DFT results

formula, space group, theory, result
Hf₃Rh₂CuZn₃, P6̄2m, r2SCAN, "electrons per atom (filled shells, Zn 3d) 9.9; band centre from the Fermi level (filled shells, Zn 3d) -7.32 eV"
ordered CsAlGe₀.₅Si₀.₅, P4mm, r2SCAN, "electrons per atom (filled shells, Cs 5p) 5.9; band centre from the Fermi level (filled shells, Cs 5p) -10.27 eV; electrons per atom (filled shells, Al 3p) 1.9; band centre from the Fermi level (filled shells, Al 3p) -4.27 eV; electrons per atom (filled shells, Ge 4s) 1.4; band centre from the Fermi level (filled shells, Ge 4s) -7.71 eV"
NbRhIrIn, I-4m2, r2SCAN, "electrons per atom (filled shells, Nb 4d) 4.1; band centre from the Fermi level (filled shells, Nb 4d) -3.44 eV; electrons per atom (filled shells, Rh 4d) 8.3; band centre from the Fermi level (filled shells, Rh 4d) -3.12 eV; electrons per atom (filled shells, Ir 5d) 8.0; band centre from the Fermi level (filled shells, Ir 5d) -3.40 eV"
PuO(CO₃), P6₃/mmc, r²SCAN+U, "electrons per atom (filled shells, Pu 6d) 1.3; band centre from the valence band top (filled shells, Pu 6d) -3.99 eV; electrons per atom (filled shells, Pu 5f) 4.8; band centre from the valence band top (filled shells, Pu 5f) -1.37 eV; electrons per atom (filled shells, C 2p) 1.4; band centre from the valence band top (filled shells, C 2p) -6.86 eV"
NdAuGe, P6₃mc, r2SCAN, "electrons per atom (filled shells, Ge 4p) 3.2; band centre from the Fermi level (filled shells, Ge 4p) -2.88 eV"
K2Na(O2)4, P-1, r2SCAN, "electrons per atom (filled shells, K 3p) 6.0; band centre from the valence band top (filled shells, K 3p) -13.47 eV; electrons per atom (filled shells, O 2p) 4.1; band centre from the valence band top (filled shells, O 2p) -5.17 eV"
Nb₄Ge₂CN, P3̄m1, r2SCAN, "electrons per atom (filled shells, Nb 4d) 4.0; band centre from the Fermi level (filled shells, Nb 4d) -3.41 eV; electrons per atom (filled shells, Ge 4s) 1.3; band centre from the Fermi level (filled shells, Ge 4s) -9.12 eV; electrons per atom (filled shells, Ge 4p) 2.8; band centre from the Fermi level (filled shells, Ge 4p) -3.24 eV"
Zn13Al3, Amm2, r2SCAN, "electrons per atom (filled shells, Zn 3d) 10; band centre from the Fermi level (filled shells, Zn 3d) -8.08 eV; electrons per atom (filled shells, Al 3p) 3.0; band centre from the Fermi level (filled shells, Al 3p) -4.68 eV"
BaP, Pbca, r²SCAN+rVV10, "electrons per atom (filled shells, Ba 5p) 6.0; band centre from the valence band top (filled shells, Ba 5p) -13.47 eV; electrons per atom (filled shells, P 3p) 4.5; band centre from the valence band top (filled shells, P 3p) -2.09 eV"
Fr₂MnBr₄, P2₁/m, r²SCAN+U+rVV10, "electrons per atom (filled shells, Mn 3d) 5.2; band centre from the valence band top (filled shells, Mn 3d) -2.80 eV; electrons per atom (filled shells, Br 4p) 5.7; band centre from the valence band top (filled shells, Br 4p) -1.38 eV"
ThCo₉Si₂, I4₁/amd, r2SCAN, "electrons per atom (filled shells, Th 6d) 3.2; band centre from the Fermi level (filled shells, Th 6d) -3.01 eV; electrons per atom (filled shells, Th 5f) 0.6; band centre from the Fermi level (filled shells, Th 5f) -1.98 eV; electrons per atom (filled shells, Co 3d) 7.8; band centre from the Fermi level (filled shells, Co 3d) -2.61 eV"
CrTeSe, P3m1, r²SCAN+rVV10, "electrons per atom (filled shells, Se 4p) 4.5; band centre from the Fermi level (filled shells, Se 4p) -2.86 eV"
GaHf4S8, F-43m, r2SCAN, "electrons per atom (filled shells, Ga 4s) 1.3; band centre from the Fermi level (filled shells, Ga 4s) -7.18 eV; electrons per atom (filled shells, Ga 4p) 1.5; electrons per atom (filled shells, Hf 5d) 2.8; electrons per atom (filled shells, S 3p) 4.6; band centre from the Fermi level (filled shells, S 3p) -4.62 eV"
La₂RuIrP₂O₂, P4̄m2, r2SCAN, "electrons per atom (filled shells, La 5d) 1.4; band centre from the Fermi level (filled shells, La 5d) -4.43 eV; electrons per atom (filled shells, La 4f) 0.2; band centre from the Fermi level (filled shells, La 4f) -3.59 eV; electrons per atom (filled shells, Ru 4d) 7.3; band centre from the Fermi level (filled shells, Ru 4d) -3.20 eV"
OsO2, Pa-3, r2SCAN, "electrons per atom (filled shells, Os 5d) 5.8; band centre from the Fermi level (filled shells, Os 5d) -3.07 eV; electrons per atom (filled shells, O 2p) 4.8; band centre from the Fermi level (filled shells, O 2p) -5.83 eV"
Sr3Pt4Al4, Cmcm, r2SCAN, "electrons per atom (filled shells, Pt 5d) 9.3; band centre from the Fermi level (filled shells, Pt 5d) -3.55 eV; electrons per atom (filled shells, Al 3p) 2.3; band centre from the Fermi level (filled shells, Al 3p) -3.50 eV"
CrCl3·6H2O, R-3c, r²SCAN+U+rVV10, "electrons per atom (filled shells, Cr 3d) 4.0; band centre from the valence band top (filled shells, Cr 3d) -2.31 eV; electrons per atom (filled shells, O 2p) 5.0; band centre from the valence band top (filled shells, O 2p) -4.74 eV; electrons per atom (filled shells, H 1s) 0.4; band centre from the valence band top (filled shells, H 1s) -7.16 eV"
C₁₈H₂₁O₆P, P1, r²SCAN+rVV10, "electrons per atom (filled shells, C 2p) 2.8; band centre from the valence band top (filled shells, C 2p) -4.94 eV; electrons per atom (filled shells, H 1s) 0.7; band centre from the valence band top (filled shells, H 1s) -5.54 eV; electrons per atom (filled shells, P 3p) 1.3; band centre from the valence band top (filled shells, P 3p) -6.14 eV"
K3InCl6, P21/c, r²SCAN+rVV10, "electrons per atom (filled shells, K 3p) 6.0; band centre from the valence band top (filled shells, K 3p) -11.27 eV; electrons per atom (filled shells, In 5s) 0.8; band centre from the valence band top (filled shells, In 5s) -5.77 eV; electrons per atom (filled shells, In 5p) 1.4; electrons per atom (filled shells, Cl 3p) 5.6"
cubic RbPbF₃, -, r2SCAN, "electrons per atom (filled shells, F 2p) 5.7; band centre from the valence band top (filled shells, F 2p) -4.29 eV"
Hf₂Ni₂Sn, P4/mbm, r2SCAN, "electrons per atom (filled shells, Sn 5p) 3.0; band centre from the Fermi level (filled shells, Sn 5p) -3.72 eV"
Pt₃Ag₇, Amm2, r2SCAN, "electrons per atom (filled shells, Pt 5d) 9.3; band centre from the Fermi level (filled shells, Pt 5d) -2.29 eV; electrons per atom (filled shells, Ag 4d) 9.8; band centre from the Fermi level (filled shells, Ag 4d) -4.54 eV"
LaPt₂In₇, I4/mmm, r2SCAN, "electrons per atom (filled shells, In 5s) 1.1; band centre from the Fermi level (filled shells, In 5s) -5.60 eV; electrons per atom (filled shells, In 5p) 1.9; band centre from the Fermi level (filled shells, In 5p) -3.16 eV"
ordered K₁.₅Li₀.₅SeO₃, P3̄m1, r2SCAN, "electrons per atom (filled shells, K 3p) 6.0; band centre from the valence band top (filled shells, K 3p) -11.57 eV; electrons per atom (filled shells, Se 4p) 2.2; band centre from the valence band top (filled shells, Se 4p) -4.55 eV; electrons per atom (filled shells, O 2p) 5.0; band centre from the valence band top (filled shells, O 2p) -2.02 eV"